First-principles data

DFT (r2SCAN) run on PtMg3Ba (Pm-3m) finished: net magnetization = 0.030 T, Fermi-level spin polarization = 49 %
r2SCAN shifted to the HSE06 gap run on Mo3ThCs2O12 (Pnnm) finished: index of refraction for a-polarized light (589 nm) = 1.90, refractive index along the b axis at 589 nm = 1.91, refractive index at 589 nm for light polarized along c = 1.91
DFT (r2SCAN) run on Co21In2B6 (Fm-3m) finished: avg. Bader charge (Co) = 0.10 e, avg. Bader charge (In) = 0.61 e, avg. Bader charge (B) = -0.54 e
r2SCAN shifted to the HSE06 gap run on spinel Al2CdS4 finished: static index of refraction (electronic only) = 2.38, high-frequency dielectric constant = 5.68, index of refraction n for 589 nm light = 2.48, Abbe number Vd = 20, E_onset (direct absorption, α = 1/μm) = 3.64 eV, calculated E_onset − Eg = 0.11 eV
r2SCAN+rVV10 run on Tl2RbI3 (I4/mmm) finished: volume = 44.1 Å3/atom
r2SCAN+U+rVV10 run on Co2CaCsCl8 (P-1) finished: hole effective mass mh* at 7° to the [1−11] axis = 3.2 m₀, hole effective mass mh* at 25° from [100] = 28 m₀
r2SCAN+rVV10 run on Rh2TaTe6 (C2/m) finished: abs. cross section per particle volume (small sphere in water, 400–700 nm) = 16 μm²/μm³, abs. cross section per particle volume (small sphere in water, 700–1350 nm) = 6.0 μm²/μm³
r2SCAN+rVV10 run on GaAgBa2N (P2_1/m) finished: 5p orbital population per Ba atom (occupied states) = 5.9, centroid of the occupied Ba 5p PDOS (EF = 0) = -13.71 eV, 4d orbital population per Ag atom (occupied states) = 9.8, centroid of the occupied Ag 4d PDOS (EF = 0) = -5.00 eV, 4s orbital population per Ga atom (occupied states) = 1.5, centroid of the occupied Ga 4s PDOS (EF = 0) = -5.75 eV
DFT (r2SCAN) run on AgSbTeO6 (P-31c) finished: mean atoms-in-molecules (AIM) basin volume for Ag = 19.1 Å³, mean atoms-in-molecules (AIM) basin volume for Sb = 9.3 Å³, mean atoms-in-molecules (AIM) basin volume for Te = 8.8 Å³, mean atoms-in-molecules (AIM) basin volume for O = 14.5 Å³
r2SCAN+rVV10 shifted to the HSE06 gap run on SrRb2Br4 (Pbam) finished: index of refraction for a-polarized light (589 nm) = 1.68, refractive index along the b axis at 589 nm = 1.67, refractive index at 589 nm for light polarized along c = 1.68
DFT (r2SCAN) run on La3Pt3Zn (Cmcm) finished: (ρλ)_max (worst transport axis) = 32.1 ×10⁻¹⁶ Ω m²
r2SCAN+U run on PuCdTlBr6 (P-31c) finished: 5f orbital population per Pu atom (occupied states) = 5.2, centroid of the occupied Pu 5f PDOS (E_VBM = 0) = -0.57 eV, 4p orbital population per Br atom (occupied states) = 5.4, centroid of the occupied Br 4p PDOS (E_VBM = 0) = -1.95 eV
r2SCAN+rVV10 run on Bi2CeRb3Te6 (C2/m) finished: largest local spin moment inside an integration sphere = 1.05 μ_B
r2SCAN+rVV10 run on TiPu2Tl3Se6 (C2/m) finished: NN Ti–Se separation = 2.66 Å, NN Pu–Se separation = 2.90 Å, NN Tl–Se separation = 3.23 Å
r2SCAN+U+rVV10 shifted to the HSE06 gap run on VTl2RbCl6 (R-3) finished: E_onset (direct absorption, α = 1/μm) = 3.63 eV, calculated E_onset − Eg = 0.82 eV, E_onset (direct absorption, α = 10/μm) = 4.84 eV, direct contribution to the absorption coefficient at 589 nm = 0.00 per μm, maximum theoretical PV efficiency for a 0.5-micrometer-thick absorber (direct absorption only) = 1.8 %
r2SCAN+rVV10 run on Tl2PmTbS4 (P2/m) finished: ΔEf = -1.71 eV/atom